compound	case	theory	remark	result
amorphous HfO2 with 6.7×10¹⁴ OH/cm²	reaction [C8H17O3P]H* + Hf(NMe2)4 → [C8H17O3P]Hf(NMe2)3* + HNMe2 (Hf(NMe2)4 = tetrakis(dimethylamido)hafnium) at a full inhibitor layer of octylphosphonic acid (bound by OctPO3H2 + OH* → PC8H17O3* + H* + H2O; 5.0 per nm²), 1.19 nm² cell, gas at 10 Pa	transition-state theory on optB88-vdW//r2SCAN+rVV10	not checked against measurements; from a constrained structure, not a true saddle; one patch of a glass that a learned potential made; the final products' energy is unknown; the reference layer relaxed to a lower form; with estimated vibrations	log10 of the site-normalised net rate (s⁻¹) at 150 °C, parallel reactions not considered -87.9; log10 of the site-normalised net rate (s⁻¹) at 250 °C, parallel reactions not considered -72.6; log10 of the site-normalised net rate (s⁻¹) at 350 °C, parallel reactions not considered -62.2
bare Ru(0001)	reaction CH3O3S* → CH3O2S* + O* at a full inhibitor layer of methanesulfonic acid (bound by MeSO3H → CH3SO3* + ½ H2; 5.7 per nm²), 1.57 nm² cell	transition-state theory on r2SCAN+rVV10	this method missed its lab check on layers' densities and losses; faster ways of decomposing weren't searched; the product can fall back, so it assumes a further step that takes 1 s; the products may lie far above their lowest places; with estimated vibrations	log10 of the site-normalised net rate (s⁻¹) at 150 °C, parallel reactions not considered -16.4; log10 of the site-normalised net rate (s⁻¹) at 250 °C, parallel reactions not considered -13.0; log10 of the site-normalised net rate (s⁻¹) at 350 °C, parallel reactions not considered -10.6; log10 of the site-normalised net rate (s⁻¹) at 450 °C, parallel reactions not considered -9.0
methylated a-SiO2 slab modeling SiOCH, bearing 2.8 Si-CH3 groups and 1.4 OH groups per nm²	reaction O-H* + Co(iPr-amd)2 → O-Co(iPr-amd)* + HiPr-amd (Co(iPr-amd)2 = bis(N,N'-diisopropylacetamidinato)cobalt), 1.45 nm² cell, gas at 10 Pa	transition-state theory on r2SCAN+rVV10	this method missed its lab check on sticking probabilities; one patch of a glass that a learned potential made; the slab may have a lower form	log10 of the site-normalised net rate (s⁻¹) at 150 °C, parallel reactions not considered 4.1; log10 of the site-normalised net rate (s⁻¹) at 250 °C, parallel reactions not considered 3.7; log10 of the site-normalised net rate (s⁻¹) at 350 °C, parallel reactions not considered 2.5; log10 of the site-normalised net rate (s⁻¹) at 450 °C, parallel reactions not considered 1.6
bare TiN(100) slab	reaction MoO2(acac)2 → C10H13MoO6* + H* (by C-H scission, on the surface's metal atoms; MoO2(acac)2 = bis(acetylacetonato)dioxomolybdenum), 1.78 nm² cell, gas at 10 Pa	transition-state theory on r2SCAN+rVV10	this method missed its lab check on sticking probabilities; assumes that the H is carried off; crowded by its periodic images; the adsorbed molecule has a nearly broken bond; with estimated vibrations	log10 of the site-normalised net rate (s⁻¹) at 150 °C, parallel reactions not considered -0.1; log10 of the site-normalised net rate (s⁻¹) at 250 °C, parallel reactions not considered 2.2; log10 of the site-normalised net rate (s⁻¹) at 350 °C, parallel reactions not considered 3.6; log10 of the site-normalised net rate (s⁻¹) at 450 °C, parallel reactions not considered 4.0